HSE06 predicts that orthorhombic Ga8S8TeSe3 (space group Pmm2, No. 25) has a density ρ of 3.846 g/cm^3, a ⟨dNN⟩ of 2.315 Å, a cell parameter a of 6.926 Å, a b lattice parameter of 7.015 Å, a cell length c of 10.47 Å and a mean Te–neighbor distance (2 nearest neighbors) of 2.543 Å.

r2SCAN gives C substituting for N (next to 4 Ti and 2 Zr) in ZrTi3N4 (space group I4/mmm) (1 in 16) a cell parameter a of 4.354 Å, a cell length c of 8.667 Å, a mean distance between the dopant and its 6 nearest neighbours of 2.143 Å and a relative change in volume per atom of 0.515 %.

PBEsol predicts that the (10-11) surface plane of rhombohedral Hf6Zn7 (space group R-3m, No. 166) (4.4 Å film) has a WF of 3.7 eV.

HSE06 gives the (100) surface of Li4IrO5 (space group I4/m) (9.9 Å film) (remark: doubtful: the cell's symmetry or starting geometry may have kept it from a lower structure) a WF of 5.9 eV.

TASK predicts that hexagonal K2HfH6 (space group P-62m, No. 189) has a direction-averaged hole mass mh (harmonic mean) of 2.515 m0.

MS2 predicts that a neutral Si antisite on the Mo site (Si(Mo)) in trigonal W2MoSiC4 (space group P3m1, No. 156) (32-atom cell) has a density of states within about 0.4 eV of the Fermi energy of 0.471 states/eV per atom.

PBEsol gives trigonal Ti9InGa2N3 (space group P-3m1, No. 164) a volume per atom of 14 Å³ per atom.

optB86b-vdW predicts that Bi substituting for Mn in thortveitite-type Mn2P2O7 (space group C2/m) (1 in 8) (remark: not the ground state; doubtful) has a calculated widest DOS gap near the Fermi level EF of 0.724 eV.

HSE06 gives tetragonal PtPd4Cu4 (space group I4/mmm, No. 139) a calculated energy band gap of 0.0 eV.

MVS predicts that monoclinic KAlSeS (space group C2, No. 5) has an onset energy of strong light absorption (abs. coeff. 10/μm) of 5.191 eV, a reflectance at 589 nm of 10.21 %, a refractive index n (λ = 589 nm) of 1.939, an extinction coefficient κ (λ = 589 nm) of 0.000, a refractive index n (λ = 193 nm) of 2.645 and an extinction coefficient κ (λ = 193 nm) of 1.034.

r2SCAN predicts that Sb substituting for P (site 3 of 4) in In2PAs (space group P3m1) (1 in 12) has a cell parameter a of 4.257 Å, a cell length c of 27.98 Å, a mean distance between the dopant and its 4 nearest neighbours of 2.782 Å and a relative change in volume per atom of 1.314 %.

HSE06 gives a neutral native Sc interstitial (Sc(i)) in tetragonal Sc4GeSe3 (space group I4/mmm, No. 139) (32-atom cell, from the pure elements) (remark: doubtful: it includes the strain energy of another functional's geometry) a ΔEf of 4.7 eV.

PET-OMat-S (machine-learned potential) predicts that orthorhombic Rh6Ni5Pt3 (space group Amm2, No. 38) has an incompressibility of 216 GPa.

r2SCAN predicts that the (11-20) surface plane of trigonal NaAg2TlSe2 (space group P-3m1, No. 164) (8.9 Å film) has a calculated Eg^dir of 1.131 eV.

LDA predicts that the (110) surface plane of monoclinic Pb2Sn4S3Se3 (space group P2/m, No. 10) (3.6 Å film) has an electron affinity χ of 4.4 eV.

r2SCAN predicts that a neutral S antisite on the Ni site (S(Ni)) in monoclinic NiAgS4 (space group P2/c, No. 13) (24-atom cell) has a density of states within about 0.4 eV of the Fermi energy of 0.508 states/eV per atom.

HSE06 predicts that the (010) surface plane of orthorhombic HfAu5 (space group Cmmm, No. 65) (6.0 Å film) (remark: doubtful: it includes the strain energy of another functional's geometry) has a surface energy γ of 1.0 J/m^2.

HSE06 gives tetragonal K2HgGeSe4 (space group I-42m, No. 121) a volume per atom of 29 Å³ per atom.

HSE06 gives a (100) film of MgHf2Ni2 (about 7 Å thick (on the ordered crystal's own axes)) a calculated energy band gap of 0.0 eV.

SCAN+rVV10 gives the (100) surface of CsTaSBr4 (space group C2) (11.3 Å film) a valence band maximum below the vacuum level of 6.9 eV.

PBEsol predicts that a Fe substitutional on Cu (Fe(Cu)) in stannite copper cadmium germanium selenide (1 in 8) has a total spin moment per cell of 3.084 μB and a maximum spin magnetic moment on a single atom of 2.771 μB.

HSE06 predicts that a W substitutional on Cu (W(Cu)) in orthorhombic SrCuO2 (1 in 8) has a density of states within about 0.4 eV of the Fermi energy of 0.108 states/eV per atom.

DD-RSH-CAM predicts that a Cd substitutional on Na (Cd(Na)) in triclinic Na2MgH4Se2O10 (space group P-1, No. 2) (1 in 4) (remark: doubtful) has a calculated widest DOS gap near the Fermi level EF of 4.969 eV.

r2SCAN predicts that orthorhombic Sr2CaGa2Ge2 (space group Immm, No. 71) has a volume per atom of 26 Å³ per atom.